compound, symmetry, case, functional, volume strain ε_V [%]
α-Hf, -, at 2 GPa, DFT (PBEsol), -1.699
hexagonal NbB2, -, at 2 GPa, DFT (PBEsol), -0.651
α-Mg, -, at 2 GPa, DFT (PBEsol), -4.755
w-BN, -, at 9 GPa, DFT (PBEsol), -2.209
tetragonal Pt2Si, -, at 2.5 GPa, r2SCAN meta-GGA, -1.072
NaNCO, R3m, at 4 GPa, r2SCAN meta-GGA, -10.33
wurtzite ZnO, P6_3mc, at 4 GPa, DFT (PBEsol), -2.529
TlBiS2, R-3m, at 2 GPa, DFT (PBEsol), -3.818
θ-TaN, P-6m2, at 12 GPa, r2SCAN meta-GGA, -3.076
ScGaN2, R-3m, at 16 GPa, DFT (PBEsol), -6.165
B2NP, P3m1, at 1.5 GPa, r2SCAN meta-GGA, -0.662
GaBP2, P-4m2, at 4.5 GPa, DFT (PBEsol), -3.504
tetragonal PtS, -, at 4 GPa, r2SCAN meta-GGA, -2.740
calcite-type ScBO3, R-3c, at 3 GPa, DFT (PBEsol), -1.728
KNO3-III, -, at 16 GPa, DFT (PBEsol), -31.91
ZnSiN2, P3m1, at 1.5 GPa, DFT (PBEsol), -0.796
Ca2PI, R-3m, at 2 GPa, DFT (PBEsol), -4.805
infinite-layer CaCuO2, -, at 10 GPa, DFT (PBEsol), -6.753
delafossite CuGaO2, R-3m, at 2.5 GPa, DFT (PBEsol), -1.496
tetragonal GeO2, -, at 6 GPa, DFT (PBEsol), -2.480
dolomite CaMgC2O6, -, at 9 GPa, DFT (PBEsol), -7.845
rutile SnO2, P42/mnm, at 4 GPa, DFT (PBEsol), -2.008
2H-GeC, -, at 3 GPa, DFT (PBEsol), -1.505
brucite MgH2O2, P-3m1, at 6 GPa, r2SCAN+D3(BJ), -7.427
3R-CuInO2, -, at 6 GPa, DFT (PBEsol), -4.255
LaOCl, P4/nmm, at 3 GPa, DFT (PBEsol), -3.376
rhombohedral LaAlO3, R-3c, at 1.5 GPa, DFT (PBEsol), -0.749
AlB2-type TaB2, P6/mmm, at 4 GPa, DFT (PBEsol), -1.221
delafossite LaCuO2, R-3m, at 4 GPa, r2SCAN meta-GGA, -3.386
C, R-3m, at 3 GPa, rev-vdW-DF2, -5.788
hcp Ru, P6_3/mmc, at 6 GPa, DFT (PBEsol), -1.637
B2NAs, P-4m2, at 6 GPa, r2SCAN meta-GGA, -2.716